## diamond cubic silicon, complex formed by substitutional Au and an interstitial O atom, charge +1, Cs symmetry, local vibrational mode: the 2nd highest of 2, mostly of atoms other than the defect's O
r2SCAN results
isotopic shift in harmonic frequency when the defect's ¹⁶O is replaced by ¹⁸O: -1.6 cm⁻¹

## h-BN [P63/mmc], Mg on B's site next to interstitial H, at the measured lattice, charge 0, Cs symmetry, local vibrational mode: the only one, mainly a stretch of N-H
r2SCAN results
H→D isotope shift of the defect's harmonic vibrational frequency: -899.8 cm⁻¹
harmonic isotopic frequency ratio ω_H/ωD (D substituted for the H atom of the defect): 1.367
change in harmonic vibrational frequency upon ¹⁵N labeling of one ¹⁴N located 1.02 Å from the H of the defect: -7.4 cm⁻¹

## alpha-Al2O3 [R-3c], vacancy of O next to interstitial H, charge -3, C1 symmetry, local vibrational mode: the 2nd highest of 3
r2SCAN results
H→D isotope shift of the defect's harmonic vibrational frequency: -421.1 cm⁻¹
harmonic isotopic frequency ratio ω_H/ωD (D substituted for the H atom of the defect): 1.381

## beta-silicon nitride [No. 176], complex formed by a C-on-N substitution and a C-on-Si substitution, charge 0, Cs symmetry, local vibrational mode: the 2nd highest of 3, mainly a stretch of N-C, in a phonon gap
r2SCAN results
remark: its lab check passed, but had no case like this; may lie within the host's longitudinal optical band
harmonic isotopic shift Δν of the doubly labelled ¹³C₂ defect relative to the ¹²C₂ defect: -7.1 cm⁻¹
change in harmonic vibrational frequency upon ¹⁵N labeling of one ¹⁴N located 1.55 Å from the C of the defect: -10.3 cm⁻¹

## alpha-quartz silica, complex formed by a B-on-Si substitution and a S-on-O substitution, charge +2, C1 symmetry, local vibrational mode: the highest of 2
r2SCAN results
remark: its lab check passed, but had no case like this
isotopic shift Δν in the harmonic approximation (¹⁰B relative to ¹¹B at the B atom of the defect): 47.0 cm⁻¹

## monoclinic hafnium oxide [No. 14], interstitial N atom, charge +2, C1 symmetry, local vibrational mode: the highest of 2
r2SCAN results
remark: its lab check passed, but had no case like this
harmonic ¹⁴N → ¹⁵N isotope shift for the defect N atom: -23.0 cm⁻¹

## 4H-SiC [P63mc], C on Si's site next to C on Si's site, 4H polytype, charge +2, C1 symmetry, local vibrational mode: the 4th highest of 4 found about its light atoms, mostly of atoms other than the defect's C and C, in a phonon gap
r2SCAN results
remark: its lab check passed, but had no case like this; the structure may be metastable in r2SCAN; the structure changed as it relaxed; further local modes may be missing
Δω_harm (¹²C→¹³C, one C at 1.84 Å from defect C): -12.0 cm⁻¹

## cubic indium oxide, complex formed by a C-on-O substitution and an interstitial H atom, charge +1, C1 symmetry, local vibrational mode: the 2nd highest of 6, a bend or wag of H across its bond to C
r2SCAN results
H→D isotope shift of the defect's harmonic vibrational frequency: -306.7 cm⁻¹
harmonic isotopic frequency ratio ω_H/ωD (D substituted for the H atom of the defect): 1.325
harmonic isotope shift ν(¹³C) − ν(¹²C) for substitution of the defect C atom: -3.8 cm⁻¹
change in harmonic vibrational frequency on ¹⁸O labelling of one ¹⁶O lying 1.49 Å from the C of the defect: -3.3 cm⁻¹

## 2H-aluminum nitride, complex formed by a B-on-Al substitution and an interstitial H atom, charge -1, Cs symmetry, local vibrational mode: the 3rd highest of 5, a bend or wag of H across its bond to B
r2SCAN results
H→D isotope shift of the defect's harmonic vibrational frequency: -401.3 cm⁻¹
harmonic isotopic frequency ratio ω_H/ωD (D substituted for the H atom of the defect): 1.375
change in harmonic vibrational frequency upon ¹⁵N labeling of one ¹⁴N located 1.64 Å from the B of the defect: -1.1 cm⁻¹

## wurtzite gallium nitride [No. 186], complex formed by a Si-on-Ga substitution and a native N interstitial, charge 0, Cs symmetry, local vibrational mode: the 9th highest of 11, in a phonon gap
r2SCAN results
remark: its lab check passed, but had no case like this
harmonic ¹⁴N → ¹⁵N isotope shift for the defect N atom: -0.9 cm⁻¹
²⁸Si→³⁰Si isotope shift of the harmonic frequency for the defect's Si atom: -4.8 cm⁻¹

## cubic yttrium oxide, complex formed by a Ge-on-Y substitution and a N-on-O substitution, charge +4, C1 symmetry, local vibrational mode: the 4th highest of 4 found about its light atoms
r2SCAN results
remark: its lab check passed, but had no case like this; may lie within the host's longitudinal optical band
harmonic ¹⁴N → ¹⁵N isotope shift for the defect N atom: -14.3 cm⁻¹

## IGZO (InGaZnO4) [No. 10], Si-on-Ga substitution, Ga and Zn ordered in rows, charge +1, Cs symmetry, local vibrational mode: the 2nd highest of 4
r2SCAN results
remark: its lab check passed, but had no case like this
²⁸Si→³⁰Si isotope shift of the harmonic frequency for the defect's Si atom: -12.5 cm⁻¹

## monoclinic zirconia [No. 14], complex formed by a La-on-Zr substitution and an interstitial H atom, charge -2, C1 symmetry, local vibrational mode: the highest of 3
r2SCAN results
H→D isotope shift of the defect's harmonic vibrational frequency: -364.6 cm⁻¹
harmonic isotopic frequency ratio ω_H/ωD (D substituted for the H atom of the defect): 1.387